First-principles data

When Sr2Pt4Si2As [I-4m2, tetragonal] is calculated with r2SCAN, the platinum 5d occupation number per atom is 9.1, the barycentre of the filled part of the Pt 5d band referenced to the Fermi energy is -3.52 eV, the silicon 3p occupation number per atom is 3.0, the barycentre of the filled part of the Si 3p band referenced to the Fermi energy is -3.77 eV, the arsenic 4s occupation number per atom is 1.7 and the barycentre of the filled part of the As 4s band referenced to the Fermi energy is -11.54 eV.
We ran r2SCAN on Sc12Co6Ga [Im-3, cubic] and found that its gallium 4p occupation number per atom is 3.1 and its barycentre of the filled part of the Ga 4p band referenced to the Fermi energy is -1.59 eV.
When Nb12RuSn3 [Pmmm, orthorhombic] is calculated with r2SCAN, the tin 5p occupation number per atom is 2.8 and the barycentre of the filled part of the Sn 5p band referenced to the Fermi energy is -3.37 eV.
When La3IrAl3Ge2 [P-62m, hexagonal] is calculated with r2SCAN, the aluminum 3p occupation number per atom is 2.0, the barycentre of the filled part of the Al 3p band referenced to the Fermi energy is -3.18 eV, the germanium 4s occupation number per atom is 1.3, the barycentre of the filled part of the Ge 4s band referenced to the Fermi energy is -8.45 eV, the germanium 4p occupation number per atom is 2.8 and the barycentre of the filled part of the Ge 4p band referenced to the Fermi energy is -2.28 eV.
When KGdSiS4 [P21] is calculated with r²SCAN+rVV10, the sulfur 3p occupation number per atom is 4.7 and the band center ε_3p − E_VBM of occupied S states is -1.82 eV.
We ran r2SCAN on SrSn2 [P63mc, hexagonal] and found that its tin 5s occupation number per atom is 1.5, its barycentre of the filled part of the Sn 5s band referenced to the Fermi energy is -7.96 eV, its tin 5p occupation number per atom is 3.1 and its barycentre of the filled part of the Sn 5p band referenced to the Fermi energy is -2.98 eV.
When AgPd2Te6 [C2/m] is calculated with r²SCAN+rVV10, the tellurium 5p occupation number per atom is 4.2 and the barycentre of the filled part of the Te 5p band referenced to the Fermi energy is -3.18 eV.
We ran r²SCAN+rVV10 on C5H6AgN3O3 [P1, triclinic] and found that its nitrogen 2p occupation number per atom is 3.2, its band center ε_2p − E_VBM of occupied N states is -6.33 eV, its hydrogen 1s occupation number per atom is 0.6 and its band center ε_1s − E_VBM of occupied H states is -6.89 eV.
When Ti2WGa [P4/mmm, tetragonal] is calculated with r2SCAN, the gallium 4p occupation number per atom is 2.6 and the barycentre of the filled part of the Ga 4p band referenced to the Fermi energy is -2.61 eV.
When OsSb2 [Pnnm] is calculated with r2SCAN, the osmium 5d occupation number per atom is 7.3, the band center ε_5d − E_VBM of occupied Os states is -2.28 eV, the antimony 5s occupation number per atom is 1.6, the band center ε_5s − E_VBM of occupied Sb states is -9.38 eV, the antimony 5p occupation number per atom is 3.2 and the band center ε_5p − E_VBM of occupied Sb states is -3.30 eV.
When Y4Ga2Sn5 [P2/m, monoclinic] is calculated with r2SCAN, the tin 5s occupation number per atom is 1.3, the barycentre of the filled part of the Sn 5s band referenced to the Fermi energy is -7.67 eV, the tin 5p occupation number per atom is 2.8 and the barycentre of the filled part of the Sn 5p band referenced to the Fermi energy is -2.97 eV.
When Mg4RhAu2 [R-3m, rhombohedral] is calculated with r2SCAN, the rhodium 4d occupation number per atom is 9.0, the barycentre of the filled part of the Rh 4d band referenced to the Fermi energy is -1.79 eV, the gold 5d occupation number per atom is 9.8 and the barycentre of the filled part of the Au 5d band referenced to the Fermi energy is -5.10 eV.
We ran r2SCAN on RbNaPtF6 [P312, trigonal] and found that its rubidium 4p occupation number per atom is 6.0, its band center ε_4p − E_VBM of occupied Rb states is -8.03 eV, its platinum 5d occupation number per atom is 7.4, its band center ε_5d − E_VBM of occupied Pt states is -3.00 eV, its fluorine 2p occupation number per atom is 5.6 and its band center ε_2p − E_VBM of occupied F states is -3.21 eV.
When Ba2Sr3Sb3 [P63/mcm, hexagonal] is calculated with r²SCAN+rVV10, the barium 5p occupation number per atom is 6.0, the barycentre of the filled part of the Ba 5p band referenced to the Fermi energy is -14.47 eV, the antimony 5s occupation number per atom is 1.8, the barycentre of the filled part of the Sb 5s band referenced to the Fermi energy is -9.03 eV, the antimony 5p occupation number per atom is 4.9 and the barycentre of the filled part of the Sb 5p band referenced to the Fermi energy is -2.22 eV.
When LaSbO3 [P21/m, monoclinic] is calculated with r²SCAN+rVV10, the antimony 5p occupation number per atom is 1.6, the band center ε_5p − E_VBM of occupied Sb states is -4.23 eV, the oxygen 2p occupation number per atom is 4.9 and the band center ε_2p − E_VBM of occupied O states is -3.22 eV.
When La2Zn2In [P4/mbm, tetragonal] is calculated with r2SCAN, the lanthanum 5d occupation number per atom is 2.5, the barycentre of the filled part of the La 5d band referenced to the Fermi energy is -1.49 eV, the lanthanum 4f occupation number per atom is 0.1, the barycentre of the filled part of the La 4f band referenced to the Fermi energy is -1.00 eV, the zinc 3d occupation number per atom is 9.9 and the barycentre of the filled part of the Zn 3d band referenced to the Fermi energy is -7.26 eV.
We ran r2SCAN on LaPtTl [P-62m, hexagonal] and found that its lanthanum 5d occupation number per atom is 2.1, its barycentre of the filled part of the La 5d band referenced to the Fermi energy is -2.57 eV, its lanthanum 4f occupation number per atom is 0.2, its barycentre of the filled part of the La 4f band referenced to the Fermi energy is -1.88 eV, its platinum 5d occupation number per atom is 9.0 and its barycentre of the filled part of the Pt 5d band referenced to the Fermi energy is -3.14 eV.
We ran r2SCAN on nickel disilicide [Fm-3m, cubic] and found that its nickel 3d occupation number per atom is 8.8, its barycentre of the filled part of the Ni 3d band referenced to the Fermi energy is -4.00 eV, its silicon 3p occupation number per atom is 2.8 and its barycentre of the filled part of the Si 3p band referenced to the Fermi energy is -5.48 eV.
We ran r2SCAN on CaAgGa2Al [I-4m2] and found that its silver 4d occupation number per atom is 9.7, its barycentre of the filled part of the Ag 4d band referenced to the Fermi energy is -5.29 eV, its gallium 4s occupation number per atom is 1.2, its barycentre of the filled part of the Ga 4s band referenced to the Fermi energy is -6.79 eV, its gallium 4p occupation number per atom is 2.7 and its barycentre of the filled part of the Ga 4p band referenced to the Fermi energy is -2.64 eV.
We ran r2SCAN on YZrCu2Ga2 [P-6m2] and found that its yttrium 4d occupation number per atom is 2.0, its barycentre of the filled part of the Y 4d band referenced to the Fermi energy is -2.11 eV, its zirconium 4d occupation number per atom is 3.2, its barycentre of the filled part of the Zr 4d band referenced to the Fermi energy is -2.18 eV, its copper 3d occupation number per atom is 9.6 and its barycentre of the filled part of the Cu 3d band referenced to the Fermi energy is -3.36 eV.
When NiPdNbTe3 [P21/m, monoclinic] is calculated with r²SCAN+rVV10, the tellurium 5s occupation number per atom is 1.8, the barycentre of the filled part of the Te 5s band referenced to the Fermi energy is -11.57 eV, the tellurium 5p occupation number per atom is 4.2 and the barycentre of the filled part of the Te 5p band referenced to the Fermi energy is -3.33 eV.
We ran r2SCAN on HfNbRu2 [P4/mmm, tetragonal] and found that its hafnium 5d occupation number per atom is 2.9, its barycentre of the filled part of the Hf 5d band referenced to the Fermi energy is -3.51 eV, its niobium 4d occupation number per atom is 4.0, its barycentre of the filled part of the Nb 4d band referenced to the Fermi energy is -3.44 eV, its ruthenium 4d occupation number per atom is 7.3 and its barycentre of the filled part of the Ru 4d band referenced to the Fermi energy is -3.41 eV.
We ran r²SCAN+rVV10 on LaPdSb [P63/mmc, hexagonal] and found that its antimony 5s occupation number per atom is 1.5, its barycentre of the filled part of the Sb 5s band referenced to the Fermi energy is -9.99 eV, its antimony 5p occupation number per atom is 3.7 and its barycentre of the filled part of the Sb 5p band referenced to the Fermi energy is -3.06 eV.
When NaAgSbBr6 [P312, trigonal] is calculated with r²SCAN+rVV10, the silver 4d occupation number per atom is 9.9, the barycentre of the filled part of the Ag 4d band referenced to the Fermi energy is -2.13 eV, the antimony 5s occupation number per atom is 1.7, the barycentre of the filled part of the Sb 5s band referenced to the Fermi energy is -8.89 eV, the antimony 5p occupation number per atom is 2.2 and the bromine 4p occupation number per atom is 5.4.
We ran r2SCAN on LaMg2Ru [Cmcm, orthorhombic] and found that its lanthanum 5d occupation number per atom is 2.6, its barycentre of the filled part of the La 5d band referenced to the Fermi energy is -1.98 eV, its lanthanum 4f occupation number per atom is 0.3, its barycentre of the filled part of the La 4f band referenced to the Fermi energy is -1.53 eV, its ruthenium 4d occupation number per atom is 7.8 and its barycentre of the filled part of the Ru 4d band referenced to the Fermi energy is -1.85 eV.
We ran r2SCAN on Mn3B [I-4, tetragonal] and found that its manganese 3d occupation number per atom is 5.8, its barycentre of the filled part of the Mn 3d band referenced to the Fermi energy is -2.68 eV, its boron 2p occupation number per atom is 2.9 and its barycentre of the filled part of the B 2p band referenced to the Fermi energy is -4.03 eV.
We ran r²SCAN+rVV10 on C14H10Cl2N2 [P21/c, monoclinic] and found that its carbon 2p occupation number per atom is 2.8, its band center ε_2p − E_VBM of occupied C states is -5.06 eV, its hydrogen 1s occupation number per atom is 0.7, its band center ε_1s − E_VBM of occupied H states is -6.05 eV, its nitrogen 2p occupation number per atom is 3.3 and its band center ε_2p − E_VBM of occupied N states is -3.90 eV.
When C10H12IN3O [P-1, triclinic] is calculated with r²SCAN+rVV10, the carbon 2p occupation number per atom is 2.6, the band center ε_2p − E_VBM of occupied C states is -5.41 eV, the hydrogen 1s occupation number per atom is 0.6, the band center ε_1s − E_VBM of occupied H states is -6.66 eV, the oxygen 2p occupation number per atom is 5.0 and the band center ε_2p − E_VBM of occupied O states is -4.56 eV.
When Ba2BiRhO6 [Fm-3m, cubic] is calculated with r2SCAN, the barium 5p occupation number per atom is 5.9, the barycentre of the filled part of the Ba 5p band referenced to the Fermi energy is -11.85 eV, the bismuth 6s occupation number per atom is 1.6, the barycentre of the filled part of the Bi 6s band referenced to the Fermi energy is -8.27 eV, the bismuth 6p occupation number per atom is 1.2 and the barycentre of the filled part of the Bi 6p band referenced to the Fermi energy is -5.02 eV.
When silicon pyrophosphate [P63/m, hexagonal] is calculated with r2SCAN, the silicon 3p occupation number per atom is 1.0, the band center ε_3p − E_VBM of occupied Si states is -6.97 eV, the phosphorus 3p occupation number per atom is 1.1, the band center ε_3p − E_VBM of occupied P states is -5.99 eV, the oxygen 2p occupation number per atom is 5.1 and the band center ε_2p − E_VBM of occupied O states is -3.17 eV.
When CaZn3 [R-3m, rhombohedral] is calculated with r2SCAN, the zinc 3d occupation number per atom is 10 and the barycentre of the filled part of the Zn 3d band referenced to the Fermi energy is -7.49 eV.
We ran r2SCAN on Pd5GaBi [P4/mmm, tetragonal] and found that its bismuth 6s occupation number per atom is 1.7, its barycentre of the filled part of the Bi 6s band referenced to the Fermi energy is -11.70 eV, its bismuth 6p occupation number per atom is 3.2 and its barycentre of the filled part of the Bi 6p band referenced to the Fermi energy is -3.64 eV.